an extra Cl atom in amorphous W36Si14N50, in one cell, at the most stable site, with nearby atoms W 2.54, W 2.75, N 2.77, N 2.85, W 3.18 Å away, without zero-point energy by RPBE on rescaled r2SCAN geometries (remark: not checked against measurements; a site's energy may be too low, if the glass itself settled; a learned potential made the glass) → solution energy at the most stable site (per atom, from Cl2 gas) -0.74 eV
reaction of Si(OH)₃-OH with water, assisted by H₂SO₄, that cleaves its Si-O bond in aqueous solution, explicit solvation by 3 extra waters, 1 molar etchant in preassociated form, associative channel by PBE0-D3(BJ)/SMD//B3LYP-D4 (remark: this method missed its lab check) → Gibbs energy barrier at 25 °C (largest rise from the reactants or any minimum reached first) 65.0 kJ/mol, log10 of the Eyring rate per bond in s⁻¹ (25 °C, 1 mol/L of preassociated etchant) 1.4
Si(100)-(2×1), with one F on each dimer atom, C atom (bonded to 2 H, C and Al; one of 3 alike) of intact adsorbed AlEt3, coverage 0.85 per nm² by r2SCAN on r2SCAN+rVV10 geometries (remark: at best metastable, as a reacted form is lower) → Bader charge of C (ground state) -0.65 e, Bader charge of C (with the core hole, counting its charge) -1.33 e, adsorbate's gain of Bader electrons with the core hole (which overstates the charge transfer) 0.08, range of the initial-state C 1s shifts over the like atoms (highest less lowest) 0.40 eV
bare GaN(10-10), etch step *NH2 + *NH → *N + NH3(g) (NH3 forming from NH2 and a neighbouring NH; once the site has reacted with 3 HBr), 0.99 nm² cell by HSE06-D3(BJ)//r2SCAN+rVV10 (remark: not checked against measurements; a better way to the gas may need less; a higher saddle may lie on the way; includes a rearrangement after desorption; the initial surface may have a lower form) → overall barrier (largest rise from any state to a later one, desorption included) 4.08 eV
4H-SiC(0001), with one OH on each top Si atom, ordered monolayer of the silanetriol C4H12O3Si (O-H* + R-Si(OH)3 → O-Si(OH)2R* + H2O, R = butyl), areal density 4.07 nm⁻², 1-molecule supercell by rev-vdW-DF2 (remark: not checked against measurements; on the hexagonally stacked one of this polytype's two terraces; the silanes aren't cross-linked) → reaction energy per molecule (from the uncoated surface and the gas, negative if favourable) -0.63 eV, reaction energy per area (from the uncoated surface and the gas, negative if favourable) -2.6 eV/nm²
bare β-Si₃N₄ (0001) surface, surface Si atom (bonded to 3 N, and to C of the adsorbate; 0.2 Å below the adsorbate-free surface's top heavy atom) beside intact adsorbed dicobalt hexacarbonyl tert-butylacetylene, θ = 0.67 nm⁻² by r2SCAN ΔSCF on r2SCAN+rVV10 geometries (remark: its lab check passed, but had no case like this; the surface is metastable, as it has a lower form; partly dissociated, with a bond stretched by over 18%; at best metastable, as a reacted form is lower; a bond of the surface opens) → core-level Si 2p3/2 binding energy (from the vacuum level of the adsorbate-free surface, calibrated to one measured line) 106.53 eV, core-level Si 2p3/2 binding-energy shift (relative to the substrate's own line) -0.28 eV, initial-state part of the Si 2p3/2 shift (relative to the substrate's own line) -0.12 eV, final-state (screening) part of the Si 2p3/2 shift (relative to the substrate's own line) -0.16 eV
LaF₃(0001), ligand transfer F* + Ga(NMe2)3 → NMe2* + GaF(NMe2)2, which hands NMe2 to a top La atom (originally bonded to 9 F), 1.33 nm² surface cell by transition-state theory on r2SCAN+rVV10 (remark: this method missed its lab check on barriers; a higher saddle may lie on the way; a lower path may exist; the products lie above the transition state) → log10 of the rate constant of crossing the barrier in s⁻¹ (from the adsorbed state, 150 °C) -5.9, log10 of the rate constant of crossing the barrier in s⁻¹ (from the adsorbed state, 250 °C) -2.3, log10 of the rate constant of crossing the barrier in s⁻¹ (from the adsorbed state, 350 °C) 0.2
zirconium(IV) silicate (I4₁/amd), (V_O + V_O) complex, charge -3, spin 1/2, about C1 symmetry, nucleus: Zr with 6 O at 2.13 to 2.72 Å and 1 Zr at 3.09 Å, 3.09 Å from the atom with the most spin by r2SCAN on HSE06 geometries (remark: hardly checked against measurements for such a metal; the orbital term is left out, and may be large; the isotropic part lacks core polarization; in a test radical the isotropic part was over 25% off the all-electron value) → axial ⁹¹Zr hyperfine coupling b (A∥ = a + 2b) -9.79 MHz